DFT results

CrRb2H5 in No. 123, Ni_Cr center, sublattice concentration 1/4 by PBEsol+DMFT (remark: not the ground state) => largest lasting moment of a d shell in the paramagnet 3.455 μB, largest instantaneous moment of a d shell 3.619 μB
In4NP3 in No. 38, v_In⁰ center (next to 4 P), supercell size: 32 atoms, reference: pure elements by PET-OMat-S (machine-learned potential) => formation energy 1.6 eV
monoclinic arsenic tritelluride, Cr_Te center (site 3 of 3), sublattice concentration 1/18 by DFT (LDA) (remark: doubtful: the run may have ended in a false, metastable or unconverged electronic or spin state) => net spin moment of the cell 0.001 μB, largest spin moment on one atom 0.000 μB
RbICl in No. 2, (100) face, 18.3 Å thick by DFT (LDA) => calculated band gap 1.7 eV
HfSc3C2Sb2 in No. 156 by DFT (r2SCAN) => formation energy -0.9 eV/atom
InAl2N3 in Imm2, (100) surface, 9.6 Å film by TM => electron affinity 4.0 eV
Al2AsSb in No. 6, Al_i⁰ center, cell size N_atoms = 24 by DFT (r2SCAN) => calculated gap between filled and empty levels 0.000 eV
NbVP in P31m, W substituting for V, 1 in 9 by r2SCAN-L (remark: doubtful: it includes the strain energy of another functional's geometry) => substitution energy 1.1 eV